Crystal  Theory  Remark  Result
Fe–Ni–Ta–Nb amorphous alloy (55 at.% Fe, 19 at.% Ni, 16 at.% Ta and 10 at.% Nb)  r2SCAN  a learned potential made the glass  density 10.08 g/cm³; mean coordination 12.6; mean bond length 2.668 Å; formation energy 0.0744 eV/atom
a-Si-B-O-N (cation ratio Si:B = 73:27, N/(N+O) = 0.42)  r2SCAN  a learned potential made the glass  static dielectric constant 5.22